Calculated properties

We ran RPBE//rev-vdW-DF2 on the reaction AlH(Me-amd)* → Al(Me-amd)* + H* on Al-terminated Ni2Al3(10-11) (Me-amd: N,N'-dimethylacetamidinate) (remark: this method puts whole depositions too far uphill) and found that its reaction energy for separately adsorbed reactants and products is 0.33 eV.
We ran r2SCAN+rVV10 on a single Al adatom on monolayer h-BN under 3% of biaxial tension and found that its nearest N neighbor distance at the minimum-energy binding site is 2.40 Å, its adatom height at the lowest-energy site, relative to the outermost atom of the clean surface is 2.45 Å, its Bader charge in the ground-state adsorption site is 0.29 e and its magnitude of the adatom's Hirshfeld magnetic moment (spin only) at the lowest-energy site is 0.57 Bohr magnetons.
When Pt_Ge at the 90° Shockley partial in germanium in No. 227 (Burgers vector 1/6⟨112⟩, line along ⟨110⟩, glide plane (111), core structure: glide set, with the single-period reconstruction, one defect per 16.1 Å of line) is calculated with r2SCAN, the shortest interatomic distance from Pt in the bulk crystal (charge state 0) is 2.40 Å, the Löwdin charge of Pt in the bulk, charge state 0 is 0.40 e and the defect-induced volume change upon relaxation in the bulk, charge 0 is -1.4 Å^3.
We ran rev-vdW-DF2//r2SCAN+rVV10 on the reaction O-Mn(iPr-amd)* + HCOOH → O-Mn(O2CH)* + HiPr-amd (co-reactant's ligand exchange; following O-H* + Mn(iPr-amd)2 → O-Mn(iPr-amd)* + HiPr-amd; the grafted Mn is bonded to one O and one OH of the surface; iPr-amd = N,N'-diisopropylacetamidinato) on α-cristobalite SiO2(101) with 4.9 single silanols per nm² (1.63 nm² cell) (remark: r2SCAN+rVV10 missed its lab check on barriers; no saddle was found; the barrier from the intact adsorbed state is unknown) and found that its overall kinetic barrier for reaction and desorption (largest cumulative climb between any state and a later one) is 1.57 eV.
When Al(C2H5)3 adsorbed on Al/Sc-terminated Al3Sc(111) precovered with 3.4 N(CH3)2 per nm² (1.16 nm² cell) is calculated with rev-vdW-DF2 (remark: this method missed its lab check on clean surfaces; it binds differently on the clean surface), the coverage-induced change in adsorption energy from the clean surface (positive if weaker) is 0.86 eV.
We ran r2SCAN+rVV10 on a shorted metal-ferroelectric-metal structure of Pca2_1 ZrO2(001) with O-terminated IrO2(100) as top and bottom electrodes (8 cation planes thick, rutile IrO2 strained to fit the film, single domain, polarization counted from cubic fluorite, polarized from bottom to top, with one O moved from the film's outermost layer into the electrode at the bottom interface, one per 80 Å², neutral cell, planes counted from the interface that the polarization points away from) (remark: not checked against measurements; an electrode reconstructed; the film didn't stay uniform, so its phase and any polarization are only the starting ones) and found that its band shift ΔE in cation layer 7 (defective minus pristine, Fermi levels aligned) is -0.06 eV and its band shift ΔE in cation layer 8 (defective minus pristine, Fermi levels aligned) is -0.04 eV.
We ran RPBE//rev-vdW-DF2 on AlH2(acetylacetonate) adsorbed on Al/Ru-terminated RuAl(110) (acac: acetylacetonate) (remark: the same calculation in rev-vdW-DF2 missed its lab check on binding energies) and found that its ΔG_ads (harmonic approximation, 200 °C, 10 Pa) is -1.50 eV, its ΔG_ads (harmonic approximation, 300 °C, 10 Pa) is -1.22 eV and its ΔG_ads (harmonic approximation, 400 °C, 10 Pa) is -0.95 eV.
We ran r2SCAN on antipolar orthorhombic (Pbca) Hf0.5Zr0.5O2 with Zn on 3.12% of the cation sites and compensating vacancies on 1.56% of the O sites (clamped to the polar phase's (111) plane at -2% biaxial strain, in its own lowest orientation, one quasi-random Zr16Hf15ZnO63 cell) (remark: not checked against measurements) and found that its smallest pseudocubic lattice constant is 4.998 Å, its intermediate pseudocubic lattice parameter is 5.059 Å and its long-axis lattice parameter of the pseudocubic cell is 5.214 Å.
We ran r2SCAN+rVV10 + transition-state theory with a kT/h prefactor on an O vacancy near the interface of SiO2 on Si(001) (model 3) (0.9 Å into the Si from interface 1, total charge 0, reaction: Si-Si + H2O → Si-OH + H-Si) (remark: one path at one site in one model; the bonds that change differ from those named; the reactants have a lower arrangement; not checked against measurements) and found that its log10 of the forward rate constant (s⁻¹) from the ZPE-corrected barrier at 125 °C is 9.4 and its log10 of the forward rate constant (s⁻¹) from the ZPE-corrected barrier at 400 °C is 11.1.
When hafnium-site tin complexed with hafnium-site niobium in m-hafnium(IV) oxide (charge 0, spin 1/2, about C1 symmetry, nucleus: O with 3 Hf at 2.14 to 2.25 Å and 1 Sn at 2.21 Å, 4.0 Å from the atom with the most spin) is calculated with HSE06, the isotropic ¹⁷O hyperfine constant A_iso is -4.91 MHz, the anisotropic ¹⁷O hyperfine coupling constant b (A∥ = a + 2b) is -0.74 MHz, the ¹⁷O CQ is -2.06 MHz, the quadrupole asymmetry parameter is 0.25, the net spin within the atom's Voronoi cell is 0.005 electrons and the spin-up minus spin-down s occupation in the atom's PAW sphere is 0.001 electrons.
We ran HSE06 on a silicon antisite on the carbon site complexed with silicon-site magnesium in 4H-carborundum (lowest formation energy configuration for each q) (remark: not checked against measurements) and found that its ΔV_rel (q = +3, EF = EV) is 10.4 Å^3, its relaxation volume at charge +3, Fermi level at the bottom of the conduction band is 11.6 Å^3, its sensitivity of the defect formation energy to biaxial tensile strain in the (001) plane, charge state +3, electron chemical potential at the VBM is -343 meV/%, its lowest slope of formation energy vs. tensile strain among defect orientations, uniaxial stress along [100], charge +3, Fermi level at the valence band maximum is -260 meV/% and its max. dE_f/dε over orientations (uniaxial stress ∥ [100], tensile ε > 0, q = +3, EF = E_VBM) is -74 meV/%.
When tungsten-site tantalum complexed with sulfur-site nitrogen in tungstenite (tungsten(IV) sulfide) in No. 194 (2H polytype, at the measured lattice, charge -1, Cs symmetry, local vibrational mode: the highest of 4) is calculated with RPBE, the harmonic vibrational frequency is 598 cm⁻¹.
We ran DD-RSH-CAM on vanadium (V, which isn't a vacancy) on Zn's site in MgZn3Se4 in P-43m (an ordered alloy) and found that its distance between V and its nearest neighbor Se in the +1 charge state is 2.44 Å, its off-center displacement of V (charge state +1) is 0.01 Å, its distance between V and its nearest neighbor Se in the 0 charge state is 2.55 Å and its off-center displacement of V (charge state 0) is 0.13 Å.
We ran HSE06 on oxygen-site bromine in beta-gallium sesquioxide (O sublattice position coordinated by 3 Ga atoms, mean separation 1.91 Å, total spin magnetization 1 μB (charge state +2), 0 μB (charge state +1)) (remark: one charge is never the lowest (negative U); the host also self-traps holes; such barriers missed their lab check, and real ones can be far lower) and found that its classical thermal barrier for hole capture from the 1D configuration-coordinate model, starting charge state +1 is 0.18 eV.
We ran rev-vdW-DF2 on atomic chlorine on the Si-terminated (011) surface of IrSi (lattice axes b < a < c), precovered with 5.1 OH per nm² (in-plane cell area 1.57 nm²) (remark: this method missed its lab check on clean surfaces) and found that its chemisorption or physisorption energy (negative if bound) is -2.84 eV and its coverage-induced change in adsorption energy from the clean surface (positive if weaker) is 0.81 eV.
When Hf0.5Zr0.5O2 with the monoclinic P21/c structure and dual cation substitution by Y (12.5%) and Mo (6.25%) (zero stress, one Hf13Zr13Y4Mo2O64 special quasirandom structure (SQS)) is calculated with LDA (remark: not checked against measurements), the calculated VBM–CBM gap (counting any defect levels) is 1.76 eV.
We ran r2SCAN on rhenium diffusion by exchange with a vacancy in zirconium(IV) carbide in No. 225 (substitutional on the Zr site, paired with V_Zr) (remark: this method missed its lab check; a lower path may be missing) and found that its Ea for diffusion at constant cv is 3.99 eV.
When the gas-phase dissociative electron attachment e⁻ + Cr(CO)4(OH2) → Cr(CO)3(OH2)⁻ + CO is calculated with PBE0-D3(BJ)//ωB97X-D3(BJ) (remark: not checked against measurements; the double hybrid and the other functionals disagree; a ground state's spin is unsure), the Eth (thermochemical, 0 K) is 0.80 eV.
When the reaction 1/2 Cl2(g) → Cl(surface) on Cl/Rh(111) with 16.1 Cl atoms nm⁻² adsorbed on the originally clean surface (surface area of 0.75 nm² per cell) is calculated with RPBE//r2SCAN+rVV10 (remark: r2SCAN+rVV10 missed its lab check; a rebuilt layer, which a real surface needn't reach; r2SCAN+rVV10's magnetism here may be an artefact), the mean energy change of the reaction on going from zero to this coverage is -0.75 eV and the average ΔE of reaction over the coverage range from 12.1 per nm² to the present coverage is -0.18 eV.
We ran DD-PBE0 on HSE06 geometries on Ge on Zr's site next to Si on Zr's site in monoclinic ZrO2 in P21/c (charge -1, spin 1/2, about C1 symmetry, nucleus: Zr with 7 O at 2.05 to 2.27 Å, 3.64 Å from the atom with the most spin) (remark: this charge is never the stable one; the isotropic part is numerically unsure by about 3 MHz; the isotropic part lacks core polarization) and found that its isotropic hyperfine parameter a for zirconium-91 is -5.12 MHz.
When an O atom (bonded to 2 Ga and 2 Zn; to 1 Ga and 2 Zn without the defect; 3.14 Å from the defect) at an O vacancy (charge +2; the missing O was bonded to 2 Ga and 1 Zn; nearest metals Zn at 1.8 Å, Ga at 2.0 Å, Ga at 2.4 Å, Ga at 3.0 Å and Zn at 3.2 Å) in amorphous Ga-Zn mixed oxide with a molar Ga-to-Zn ratio of 1:1 is calculated with r2SCAN (remark: not checked against measurements; a learned potential made the glass; without the cell's charged background, about 0.2 eV higher per unit of positive charge; with the core hole its sign may differ), the initial-state ΔBE(O 1s) vs. the O mean in the defect-free film is 0.61 eV and the initial-state oxygen 1s core-electron binding energy minus that of the same atom without the defect is 0.47 eV.
When interstitial boron (B(i)) diffusion in Al3Ru2 in No. 139 is calculated with r2SCAN+rVV10 on rescaled r2SCAN geometries (remark: not checked against measurements), the diffusion barrier in the (001) plane without zero-point correction is 1.84 eV and the diffusion barrier in the (001) plane with r2SCAN zero-point correction is 1.81 eV.
When an O atom (bonded to 3 Ga; 3.89 Å from the defect) at interstitial H (charge +1; as a hydroxyl; nearest metals Ga at 2.4 Å, Ga at 2.4 Å, Ga at 2.8 Å, Zn at 2.9 Å and Ga at 3.0 Å) in amorphous In-Ga-Zn oxide (In:Ga:Zn = 1:4:1) is calculated with LAK on r2SCAN geometries (remark: such values missed their lab check; a learned potential made the glass), the ¹⁷O C_Q is 5.42 MHz.
When an O atom (neighbours In at 2.05 Å (which has 4 O), In at 2.08 Å (5 O), In at 2.12 Å (6 O)) in amorphous InGaZnO4 of low density (4.75 g/cm³) (defect-free, quenched sample 8, 1 eV broadening, energy scale calibrated to ZnO's measured peak) is calculated with LAK with a full core hole on r2SCAN geometries (remark: not checked against measurements; a learned potential made the glass), the O K-edge XAS peak cross-section (1st of 4 peaks) is 0.82 Mb, the X-ray absorption cross-section σ at the 2nd of 4 O K-edge peaks is 0.82 Mb, the maximum cross-section of the 3rd of 4 peaks in the O K-edge absorption spectrum is 0.46 Mb and the O K-edge absorption cross section at the 4th of 4 peaks is 0.47 Mb.
When yttrium-site bismuth in cubic yttrium sesquioxide (charge -1, spin 1/2, on the Y site with 6 O at a mean 2.28 Å, about C3 symmetry, nucleus: Y with 6 O at 2.19 to 2.38 Å, 3.56 Å from the atom with the most spin, mean of 3 alike) is calculated with PBEsol on HSE06 geometries (remark: this charge is never the stable one; the isotropic part lacks core polarization), the isotropic HFCC of ⁸⁹Y is 0.52 MHz and the Y-89 axial HFCC b (A∥ = a_iso + 2b) is -0.37 MHz.
When an O atom (bonded to 2 In and 1 Ga; 2.56 Å from the defect) at interstitial H (charge -1; as H on metal; nearest metals In at 1.8 Å, In at 2.0 Å, Ga at 2.9 Å, In at 3.1 Å and In at 3.3 Å) in amorphous In-Ga mixed oxide with a molar In-to-Ga ratio of 3:1 is calculated with r2SCAN (remark: such values missed their lab check; a learned potential made the glass; usually not the lowest form at this charge), the ¹⁷O C_Q is 4.61 MHz and the η (EFG) is 0.47.
When polar orthorhombic (Pca21) Hf0.5Zr0.5O2 with La on 3.12% of the cation sites and P on 3.12% of the cation sites (stress-free, one quasi-random Hf15Zr15LaPO64 cell) is calculated with r2SCAN+rVV10, the cell volume divided by the number of cation sites is 33.97 Å^3 and the mean polar shift of the anions from ideal fluorite positions is 0.256 Å.
When one H2O molecule in Hf2Si2O5N2 with an amorphous structure (in the limiting constriction of one cell, whose centre lies 1.18 Å from the nearest atom of the undistorted network, shortest contact 1.79 Å for H···O) is calculated with rev-vdW-DF2 on r2SCAN+rVV10 geometries (remark: not checked against measurements; a learned potential made the glass; bonds of the glass change; for the intact gas, which may also react with the glass; the gas reacts beyond the saddle), the activation energy of permeability (peak of the lowest-barrier path across the glass, gas-phase reference) is 2.19 eV and the energy barrier for diffusion along the easiest path through the glass (highest point minus lowest-energy site) is 2.87 eV.
When CH adsorbed on the Ir(211) surface precovered with 3.7 × 10^14 O atoms/cm² (in-plane cell area 1.09 nm²) is calculated with optB88-vdW//rev-vdW-DF2 (remark: the same calculation in rev-vdW-DF2 missed its lab check on clean surfaces), the E_form using CH4 gas and H2 gas as references is 0.80 eV and the coverage-induced change in adsorption energy from the clean surface (positive if weaker) is 0.29 eV.
When gaseous Mo(CO)5(SMe2) (name: pentacarbonyl(dimethyl sulfide)molybdenum) is calculated with ωB97M-V//ωB97X-D3(BJ) (remark: not checked against measurements; far from the other functionals), the adiabatic ionisation energy is 7.12 eV.
We ran ωB97M-V//ωB97X-D3(BJ) on the gas-phase dissociation Zr(NMe2)3(O2CH)⁺ → Zr(NMe2)2(O2CH)⁺ + NMe2 (remark: not checked against measurements) and found that its dissociation energy at 0 K is 2.10 eV.
When the reactant complex of the gas-phase ligand exchange Pt(CH3)2(cod) + Al(N(CH3)2)3 → Pt(N(CH3)2)(CH3)(cod) + Al(N(CH3)2)2(CH3) (singlet; cod: 1,5-cyclooctadiene) is calculated with ωB97M-V//ωB97X-D3(BJ) (remark: not checked against measurements), the H(298 K) − ΣH(free reactants, 298 K) is -38.0 kJ mol⁻¹.